Simulation summary

The (010) surface of Hf2RuPdBi2 (I-42d) (6.8 Å film) was studied in PBEsol, where its mean distance to the nearest neighbour equals 2.665 Å, its distance between the film's outermost nuclei equals 5.076 Å and its shortest distance between two atoms equals 2.526 Å.
CoAu3Al6 (P3m1) was studied in OFR2, where its density of states within about 0.4 eV of the Fermi level equals 0.245 states/eV per atom.
Ga4C3 (C2/m) was studied in PBEsol (remark: doubtful: two programs disagree under PBEsol), where its median energy of the optical transitions equals 4.551 eV.
Ca2ZnNAs (0 1 0) (P2_1/m) (3.8 Å thick film) was studied in PBEsol, where its electron affinity equals 2.3 eV.
Within HSE06, Pd2InSb (0 0 1) (P2_1/c) (9.2 Å thick film) is found to have a work function of 4.4 eV.
Within optB88-vdW, Mg2CdZnTe4 (11-20) (R3m) (6.7 Å thick film) is found to have a calculated band gap of 2.1 eV.
Within r2SCAN+rVV10, the (100) surface of SnGe2 (C2/m) (18.9 Å film, hydrogen-capped) is found to have an ionization energy of 4.3 eV.
Ti4InSbN2 (P-6m2) was studied in EV93, where its density of states within about 0.4 eV of the Fermi level equals 0.613 states/eV per atom.